TaC [Fm-3m], Li migration by the vacancy mechanism, on Ta's site, paired with a vacancy of Ta by PBEsol on r²SCAN geometries (remark: not checked against measurements; the lowest pair isn't fully relaxed; activation energies built on it missed their lab check) -> migration energy for three-dimensional diffusion 4.90 eV, highest transition-state energy among the impurity hops, referenced to the ground-state impurity–vacancy complex 2.08 eV
nitrogen-doped diamond (Fd-3m, 0.781% of C sites substituted, 1.4×10²¹ cm⁻³), periodic array of neutral dopants, at the undoped r2SCAN lattice, site symmetry 3m, no spin-orbit coupling by r2SCAN (remark: not checked against measurements; other states lie between the host-like edges) -> theoretical shift in bandgap energy from the undoped to the doped crystal (host-like band edges) -0.045 eV
the gas-phase ion-pair formation e⁻ + Mg(EtCp)2 → Mg(EtCp)⁺ + EtCp⁻ + e⁻ by PBE0-D3(BJ)//ωB97X-D3(BJ) (remark: not checked against measurements) -> thermodynamic energy threshold E_thr at 0 K 8.12 eV
individual Pd atom on a free-standing 1H-MoTe2 monolayer in which O occupies one Te site of the upper Te plane by RPBE on r²SCAN+rVV10 geometries (remark: the same calculation in r2SCAN+rVV10 missed its lab check) -> binding energy at the most stable site, relative to the free atom (positive = bound) 1.77 eV, transition-state energy relative to the isolated atom, for passage through the sheet -0.03 eV, energy at the global minimum site vs. adatom on the pristine sheet -0.01 eV, relative energy of the pass-through transition state (zero: adatom on pristine sheet) 1.73 eV
AlEt3 adsorbed on Ge(100)-(2×1), with one Cl on each dimer atom, coverage 0.78 per nm², intact by ωB97M-V//r²SCAN+rVV10 (remark: not checked against measurements; counts from the monomer, though the vapour can be largely dimers; at best metastable, as a reacted form is lower in r2SCAN+rVV10) -> adsorption energy, defined as E(adsorbate/surface) − E(surface) − E(free adsorbate) -0.61 eV
ordered Hf0.5Zr0.5O2 [Pc, #7], N-for-O substitution, polar orthorhombic phase, Hf and Zr in alternate (001) planes, charge +1, on the O site with 2 Hf at 2.04 to 2.13 Å and 1 Zr at 2.17 Å, atom: O with 1 N at 1.54 Å, 1 Hf at 2.03 Å and 1 Zr at 2.15 Å, 1.5 Å from the defect by HSE06 ΔSCF on r²SCAN geometries (remark: such values missed their lab check) -> O 1s XPS chemical shift vs. the equivalent site in the defect-free crystal 1.91 eV, O 1s core-level binding energy shift relative to the average over O sites in the perfect crystal 1.67 eV
wurtzite ZnO [P63mc], As on Zn's site, in its lowest form at each charge by r2SCAN (remark: not checked against measurements) -> Ω_rel for q = +3 with EF at the valence-band maximum 15.8 Å^3, relaxation volume for q = +3, EF at the CBM 20.7 Å^3, strain derivative of the defect formation energy, dE_f/dε, for biaxial tension in the (001) plane, q = +3, EF at the VBM -190 meV/%, strain sensitivity of the charged-state formation energy at the VBM, q = +3, uniaxial tensile stress along [100], signed per unit tensile strain -50 meV/%
Si(001)-2×1, clean, simulated with four surface dimers per cell, reaction Ge2H6(g) → GeH3* + GeH3* (dissociative adsorption; the two halves go to facing atoms of two dimer rows) at whichever two nearby dimer atoms give the lowest path (bare Si and bare Si), 1.18 nm² cell by rev-vdW-DF2//r²SCAN+rVV10 (remark: not checked against measurements) -> E_ads of the unreacted molecule (negative = bound) -0.67 eV, reaction energy ΔE, separated reactants → product, at the most favorable site found -2.37 eV
gas-phase dissociative ionization e⁻ + TaCl4(dmp) → TaCl4 + dmp⁺ (rearranged) + 2 e⁻, dmp: 3-dimethylaminopropyl by r²SCAN-D4//ωB97X-D3(BJ) (remark: not checked against measurements) -> thermodynamic energy threshold E_thr at 0 K 8.15 eV
a-TiO2 slab with 4.1 surface OH per nm², HfCl4 adsorbed on a full inhibitor layer of 3-hexyne (bound by hexyne + H* → C6H11*; 2.7 per nm²), 1.46 nm² cell, gas at 10 Pa by transition-state theory on r²SCAN+rVV10 (remark: not checked against measurements; one patch of a glass that a learned potential made; with estimated vibrations) -> log10 of the equilibrium fractional coverage of the molecular (non-dissociated) precursor state at 250 °C, ignoring its reactions 0.0
reaction Ni(Me-amd)2(g) → Ni(s) + 2 CH3NC(CH3)NCH2(g) + H2(g), Me-amd: N,N'-dimethylacetamidinate by rev-vdW-DF2 (remark: this method missed its lab check, putting depositions too far uphill) -> electronic energy change of the reaction, ΔE 1.84 eV, ΔG at 200 °C with each gas at 1 bar 0.12 eV, ΔG at 300 °C with each gas at 1 bar -0.17 eV, ΔG at 400 °C with each gas at 1 bar -0.46 eV
vacancy-compensated antipolar Pbca-HfO2 (6.25 cation% Y, 3.12 cation% Ti, 1.56% of O sites vacant), stress-free, one quasi-random Hf29Y2TiO63 cell by r2SCAN (remark: not checked against measurements) -> pseudocubic lattice parameter, shortest axis 5.034 Å, bpc (apc ≤ bpc ≤ cpc) 5.067 Å, longest pseudocubic lattice parameter 5.239 Å